First-principles data

r²SCAN run on non-crystalline InGaZnO4, O atom (bonded to 1 In, 2 Ga and 1 Zn; to 1 In and 2 Ga without the defect; 2.90 Å from the defect) at interstitial H (charge -1; as H on metal; nearest metals In at 2.1 Å, In at 2.1 Å, Zn at 2.7 Å, Ga at 2.7 Å and In at 2.7 Å) (remark: not checked against measurements; a learned potential made the glass; usually not the lowest form at this charge; without the cell's charged background, about 0.2 eV higher per unit of positive charge; with the core hole its sign may differ) finished: O 1s XPS binding energy shift (initial-state approximation) referenced to the mean of all O sites in the defect-free film = 0.45 eV, initial-state ΔBE(O 1s) vs. the same atom without the defect = -0.09 eV